Simulation summary

When a (11-20) film of ScCuO2 (about 10 Å thick) is calculated with HSEsol, the ionization potential (IP) is 4.99 eV. When the F(S) defect (site 2 of 6) in rhombohedral Hg2Zn5S6Te (space group R3m, No. 160) (substitution level 1/18) is calculated with r2SCAN, the substitution energy is -0.96 eV. When the (001) surface of monoclinic NiCu (space group C2/m, No. 12) (8.5 Å thick) is calculated with r2SCAN (remark: doubtful), the work function is 4.59 eV. We ran SOGGA on the V(Pt)^{0} defect (next to 3 Ni, 5 Pd and 4 Pt) in monoclinic Pt4Pd3Ni (space group C2/m, No. 12) (32-site supercell, all Δμ = 0 relative to the elemental phases) (remark: doubtful: it includes the strain energy of another functional's geometry) and found that its E_f is 1.94 eV. When monoclinic Y6PSe3S2 (space group C2/m, No. 12) is calculated with r2SCAN+rVV10, the DOS within ~0.4 eV of E_F is 0.358 states/eV per atom. When orthorhombic Sr4Cu4BiSb3 (space group Imm2, No. 44) is calculated with r2SCAN, the average bond length from Sb to its 3 closest atoms is 2.607 Å. When tetragonal TiPd2 (space group I4/mmm, No. 139) is calculated with r2SCAN, the lattice constant a is 3.242 Å and the unit-cell parameter c is 8.688 Å. As measured, TiPd2 (I4/mmm) has a = 3.24, c = 8.48 Å (MoSi2 type). When the (10-10) surface of Ca3IrAl3Si2 (space group P-62m) (11.8 Å film) is calculated with HSE06, the work function is 2.93 eV.